Formula  Symmetry  System  Functional  Remark  Result
diamond-cubic Ge  Fd-3m  interstitial Si, charge +2, no free-carrier scattering  PBEsol (partly with r2SCAN force constants) + T-matrix and Boltzmann transport  the same calculation in r2SCAN missed its lab check on dopants that give free carriers; from a small supercell, whose images affect the defect strongly; the host's gap nearly or wholly closes in this functional  lattice contribution to the thermal conductivity at 300 K with 1 × 10¹⁷ defects per cm³ 49.9 W m-1 K-1; lattice thermal conductivity at 300 K for a defect concentration of 1 × 10¹⁸ cm⁻³ 49.6 W m-1 K-1; k_L (300 K, defect conc. 1e19 cm⁻³) 47.2 W m-1 K-1; phononic thermal conductivity at 300 K with 1 × 10²⁰ defects per cubic centimeter 36.6 W m-1 K-1; κ_L at 300 K with 1 × 10²¹ defects/cm³ 20.8 W m-1 K-1
the asymmetric 61.9° grain boundary (1 -5 5)/(-7 -1 1) (Σ17) in CsCl-type NiAl  -  -  r2SCAN  -  distance from the center of the largest interstitial hole to the nearest nucleus 2.08 Å
clean Si(111)-2×2 with adatoms  -  band of the Si-H stretch of SiH bonded to three Si (one mode per cell) at the reacting site after the step GeH4(g) → GeH3* + H* (at an adatom and the nearest rest atom (bare Si and bare Si)), 1.5 nm² cell  rev-vdW-DF2  not checked against measurements; the product may have lower forms  IR intensity per cell with the field normal to the surface 7.2 km/mol
amorphous indium gallium oxide with an atomic In:Ga ratio of 1:2  -  Ga atom (bonded to 4 O at 1.83 to 1.96 Å) (the lower in coupling of 2 such), defect-free, melt-quenched sample 2  r2SCAN  such values missed their lab check; a learned potential made the glass  NQCC C_Q for Ga-71 20.4 MHz; η_Q 0.53
gas-phase dissociative electron attachment e⁻ + Rh(MeCp)(CO)2 → Rh(CO)2 + MeCp⁻  -  -  B2GP-PLYP-D3(BJ)//ωB97X-D3(BJ)  not checked against measurements  0 K thermochemical limit for the reaction 2.43 eV
the aqueous cleavage of the Si-C bond of SiF3-CH3 (a cluster model of a low-k organosilicate) by HF  -  no further explicit waters, etchant at 1 mol/L, direct path with no adduct  ωB97M-V/SMD//B3LYP-D4  this method missed its lab check  free energy of the pre-reaction complex with respect to the isolated reactants at 25 °C 21.3 kJ mol⁻¹; Gibbs energy of the transition state relative to the separated reactants (Si-F forms, Si-C breaks and H transfer, 25 °C) 168.4 kJ/mol; Gibbs free energy change from the separated reactants to the product complex at 25 °C -71.5 kJ mol⁻¹
InSb  F-43m, #216  coherent (111) twin boundary, rotational twin, ε_zz = +3% (z normal to the twin plane), with the work term at that fixed stress included  PBEsol on r2SCAN geometries  not checked against measurements  fault energy per unit area 15.0 mJ/m²
an O vacancy holding two H in amorphous In-Zn oxide (In:Zn = 1:3)  -  Fermi level at the conduction band minimum, against ½O2 and ½H2  DD-PBE0  a learned potential made the glass; not checked against measurements  formation energy standard deviation among defect sites, charge +2 0.40 eV; formation energy standard deviation among defect sites, charge 0 0.29 eV
isolated neutral Ba–Hf atom pair  -  lowest-energy state found, separate α and β spatial orbitals  scalar-relativistic r2SCAN  -  expectation value of S² at a separation of 0.9 Å 2.01; expectation value of S² at a separation of 1 Å 2.01; expectation value of S² at a separation of 1.1 Å 2.02; expectation value of S² at a separation of 1.2 Å 2.02; expectation value of S² at a separation of 1.3 Å 6.02; expectation value of S² at a separation of 1.4 Å 6.01
Al(EtCp) adsorbed on Al/Co-terminated CoAl(110)  -  -  RPBE//rev-vdW-DF2  the same calculation in rev-vdW-DF2 missed its lab check on binding energies  harmonic Gibbs free energy of adsorption at 10 Pa and 200 °C -0.86 eV; harmonic Gibbs free energy of adsorption at 10 Pa and 300 °C -0.58 eV; harmonic Gibbs free energy of adsorption at 10 Pa and 400 °C -0.31 eV
a-Al2O3 with an OH site density of 7.2 sites/nm²  -  acetylacetone (enol) adsorbed, 1.11 nm² supercell  r2SCAN+rVV10  one patch of a glass that a learned potential made; the slab has a lower form  adsorption-induced dipole moment per cell, positive if its positive end points away from the surface 0.49 e Å; ΔZPE for adsorption 0.07 eV; adsorption entropy ΔS_ads at 250 °C and 1 bar, harmonic approximation -205 J/(mol K)
wurtzite ZnO with Mg on 41.7% of the cation sites  -  stress-free, one quasi-random Zn28Mg20O48 cell  PBEsol  not checked against measurements  electromechanical coupling coefficient k_t² 12.7 %
CoSi2(111) without adsorbates, its outer trilayer consisting of one Co plane between two Si planes  -  W atom (in Cl2W; bonded to 2 Cl, and to 4 Si and 3 Co of the surface) of reacted WCl5 (split into Cl2W (on Co and Si), 2 × Cl (on Si) and Cl (on Co and Si)), adsorption density 0.91 nm⁻²  PBEsol ΔSCF on r2SCAN+rVV10 geometries  not checked against measurements; other products may be lower; less sure for a transition metal in a compound  W 4f7/2 BE shift from W with 6 bonded F neighbors in WF6 vapor (WF of the adsorbate-free surface added) -8.60 eV
α-cristobalite SiO2(101) bearing 4.9 single silanols per nm², after substitution of 2.5 OH per nm² by Cl  -  reaction OH(surface) + HCl(g) → Cl(surface) + H2O(g), 1.63 nm² surface cell  RPBE//r2SCAN+rVV10  not checked against measurements  mean ΔE_rxn from zero up to this coverage 0.14 eV; mean energy of reaction for raising the coverage from 1.2 per nm² to this value 0.14 eV
isolated neutral Ti–Cr atom pair  -  vs. E_cm, classical scattering on the repulsive part of V(r), lowest state found  scalar-relativistic r2SCAN  not checked against measurements  momentum-transport cross section for collisions at 100 eV 2.84 Å²; momentum-transport cross section for collisions at 300 eV 1.78 Å²; momentum-transport cross section for collisions at 1000 eV 0.979 Å²; momentum-transport cross section for collisions at 3000 eV 0.478 Å²
ZrCl4 adsorbate on 4H-SiC(0001) with a complete Si–OH termination layer  -  molecularly adsorbed at 1.02 per nm²  ωB97M-V//r2SCAN+rVV10  not checked against measurements; an idealized termination  E_ads (negative for stable adsorption) -0.49 eV
reaction Ti(N(CH3)2)2(NH)* → Ti(HN(CH3)2)(N(CH3)2)N* on N/Ti-terminated TiN(100)  -  -  RPBE//rev-vdW-DF2  -  barrier height from the adsorbed reactant to the transition state 1.50 eV
two H trapped at one O vacancy in amorphous In2O3  -  averaged over sites  HSE06 + transition-state theory with r2SCAN prefactors  a learned potential made the glass; not checked against measurements; in r2SCAN it would probably ionise first at some sites  log₁₀(k/s⁻¹), 2 M–H → M–H + hydroxyl via the lowest barrier, charge state 0, 100 °C -2.0; log₁₀(k/s⁻¹), 2 M–H → M–H + hydroxyl via the lowest barrier, charge state 0, 250 °C 2.4; log₁₀(k/s⁻¹), 2 M–H → M–H + hydroxyl via the lowest barrier, charge state 0, 400 °C 4.8
the gas-phase dissociative electron attachment e⁻ + HfF2 → HfF + F⁻  -  -  PBE0-D3(BJ)//ωB97X-D3(BJ)  not checked against measurements; the spin-orbit correction may lower a closed shell slightly too much  0 K thermochemical limit for the reaction 3.36 eV
the reaction Al(CH3)2* + CuCl* → Al(CH3)2Cl* + Cu* on Al-terminated θ-CuAl2(001)  -  -  optB88-vdW//rev-vdW-DF2  the same calculation in rev-vdW-DF2 missed its lab check; the saddle is only one stage's, and another may be higher; a lower minimum lies just before the saddle; DFT didn't follow the whole path; the top lies below the separated reactants or products  reaction barrier referenced to the separately adsorbed reactants -0.05 eV
appearance of I⁺ from gaseous HfI3 under electron impact (co-products: HfI2 + 2 e⁻)  -  -  ωB97M-V//ωB97X-D3(BJ)  not checked against measurements; includes a large, rough spin-orbit shift; spin-contaminated  0 K thermochemical limit for the reaction 13.79 eV
surface reaction CH2CNHCH2_ads → CH2CNHCH_ads + H_ads on single-crystal Co(0001)  -  -  r2SCAN+rVV10//rev-vdW-DF2  not checked against measurements  reaction energy with each species adsorbed separately -0.13 eV
rearranged AuCl3⁺ → AuCl2⁺ + Cl (gas phase)  -  -  ωB97M-V//ωB97X-D3(BJ)  not checked against measurements; a ground state's spin is unsure  ΔE of dissociation at 0 K 2.23 eV
aqueous GeH2(OH)-TeGeH3 + HCl reaction (Ge–Te cleavage, GeTe cluster model)  -  3 more waters included explicitly, 1 mol dm⁻³ etchant with its components already associated, proceeds directly with no adduct  r2SCAN-D4/SMD//B3LYP-D4  this method missed its lab check  free energy of the pre-reaction complex with respect to the isolated reactants at 25 °C 13.8 kJ mol⁻¹; activation free energy with respect to the isolated reactants at 25 °C (Ge–Cl formation with Ge–Te scission) 56.8 kJ mol⁻¹; Gibbs free energy change from the separated reactants to the product complex at 25 °C 42.6 kJ mol⁻¹